r²SCAN run on orthorhombic Ta3W [Immm] finished: V/N = 17.4 A^3/atom